Simulation summary

the gas-phase dissociative ionization e⁻ + MoCl2(OMe) → MoCl2⁺ + OCH3 + 2 e⁻ was studied in PBE0-D3(BJ)//ωB97X-D3(BJ) (remark: not checked against measurements), where its 0 K thermochemical threshold energy equals 12.35 eV. the carbon-depositing step CH3CC* → CH3C* + C* on the (111) face of iridium was studied in RPBE//rev-vdW-DF2 (remark: the saddle has no imaginary mode on a rigid slab; the barrier may be too low, as DFT didn't follow the whole path), where its E_a from the adsorbed reactant equals 0.77 eV. Within a mean-field microkinetic model on rev-vdW-DF2 (worse than guessing on published processes), Ru growth on Ru(0001) by thermal ALD with (trimethylenemethane)Ru(CO)3, O2 and CH3OH pulsed in that order (doses: 10 Pa for 2 s then 100 Pa for 10 s then 100 Pa for 10 s, with 5 s purges, tmm: trimethylenemethane) (remark: this model missed its lab check; the model has no sink for the precursor's carbon, so any that stays limits growth; self-limited growth) is found to have a net GPC (Ru, 100 °C) of 0.74 atoms/nm², a net GPC (Ru, 200 °C) of 3.8 atoms/nm² and a net GPC (Ru, 300 °C) of 3.6 atoms/nm². Within ωB97M-V//ωB97X-D3(BJ), the gas-phase dissociative electron attachment e⁻ + ReO2(OMe) → ReO2 + OCH3⁻ (remark: not checked against measurements) is found to have a 0 K thermochemical threshold energy of 3.35 eV. Na on W's site in free-standing monolayer 2H-WSe2 was studied in dielectric-dependent range-separated hybrid r²SCAN (remark: such values missed their lab check), where its trap level E_t − E_v (+1/0) equals 0.43 eV, its trap depth E_c − E_t (+1/0) equals 2.15 eV, its position of the +1/0 defect transition level relative to E_vac equals -5.34 eV, its trap level E_t − E_v (0/−1) equals 1.27 eV, its trap depth E_c − E_t (0/−1) equals 1.31 eV and its position of the 0/-1 defect transition level relative to E_vac equals -4.50 eV. interstitial H in a non-crystalline In-Ga-Zn mixed oxide (In:Ga:Zn = 2:1:2 by moles of metal) was studied in HSE06 (remark: a learned potential made the glass; not checked against measurements; leaves out levels buried in the valence band; some of its traps are shallow in r2SCAN, and may ionise in a larger cell), where its standard deviation over sites of the filled Kohn-Sham defect level (charge -1, as a hydroxyl beside two trapped electrons) equals 0.42 eV. Within RPBE//r²SCAN+rVV10, the reaction OH* + EtSH → SEt* + H2O (surface group's replacement) on bixbyite In2O3(111) ALD starting surface with 3.4 bridging hydroxyls (OH) per nm² (A = 1.78 nm² per surface cell) (remark: not checked against measurements) is found to have an adsorption energy before reaction (negative if bound) of 0.14 eV, a reaction energy with both reactants and products at infinite separation of -0.29 eV, a reaction energy ΔE, separated reactants → adsorbed products (before desorption) of -0.66 eV and a ΔE_des of the gaseous product of 0.37 eV. Within HSE06, orthorhombic BaAl2Si2 in Cmcm (r2SCAN cell and atomic positions, with b > c > a) is found to have an average Fermi velocity of 6.52 ×10⁵ m/s.